DFT results

- InGaAl2O6 (R3), at 5 GPa: WC average electron effective mass 0.30 m_e
- CsTlHfF6 (P3m1, no. 156): WC average electron effective mass 0.90 m_e
- CaZnO2 (P-4m2, no. 115): optB88-vdW average electron effective mass 0.26 m_e
- MgZnAl4O8 (F-43m, no. 216): DFT-PBE average electron effective mass 0.35 m_e
- CaCu2O4 (I41/a), -4.5% biaxial strain in the (001) plane, other dimensions held: BLYP+D3 average electron effective mass 2.48 m_e
- Sr3WO6 (R-3): DFT-PBEsol average electron effective mass 1.28 m_e
- Ge6SSe3Te2 (Pm): DFT-PBE (remark: doubtful: the gap is so narrow that the bands may be inverted) average electron effective mass 0.18 m_e
- Zn3SSeTe (Imm2, no. 44): DFT-PBEsol average electron effective mass 0.11 m_e
- tungsten disulfide, two-dimensional structure, biaxial strain ε∥ = -1%: DFT-PBE (remark: doubtful) average electron effective mass 0.32 m_e
- InAlO3 (R3c, no. 161): PW91 average electron effective mass 0.29 m_e
- Na3AlP2 (C2/c, no. 15), under biaxial strain of -1.5% in the (001) plane: DFT (LDA) (remark: doubtful) average electron effective mass 0.21 m_e
- GeSSe (P3m1, no. 156): r2SCAN+rVV10 average electron effective mass 0.32 m_e
- boron oxide (R-3c, no. 167): DFT-r2SCAN average electron effective mass 0.69 m_e
- lanthanum copper oxyselenide (P4/nmm, no. 129), under biaxial strain of -1.5% in the (110) plane: AM05 (remark: doubtful) average electron effective mass 0.45 m_e
- GeSiO4 (P321, no. 150): DFT-PBE average electron effective mass 0.57 m_e
- mercurous bromide (I4/mmm, no. 139), shear strain of +2.25% between the [110] and [001] directions: DFT (LDA) average electron effective mass 0.34 m_e
- Pb2TiSnO6 (Fm-3m, no. 225): revPBE average electron effective mass 0.31 m_e
- lithium niobate-type magnesium titanate: PBE+U average electron effective mass 1.86 m_e
- Ge9Si (Imm2, no. 44): DFT-PBEsol (remark: doubtful: the gap is so narrow that the bands may be inverted) average electron effective mass 0.11 m_e
- Ba3CaBr8 (Pm-3m, no. 221): DFT-PBE average electron effective mass 0.48 m_e
- beta-TaNO (P21/c), +1.5% uniaxial strain along [100], other dimensions held: DFT-PBE average electron effective mass 0.92 m_e
- BaBi2Te4, two-dimensional structure: DFT (LDA) average electron effective mass 0.11 m_e
- KLiHI (P4mm, no. 99): DFT-PBE (remark: doubtful) average electron effective mass 0.58 m_e
- RbLuS2 (R-3m, no. 166), lattice parameters set to CsLuS2 values: DFT-PBE average electron effective mass 0.54 m_e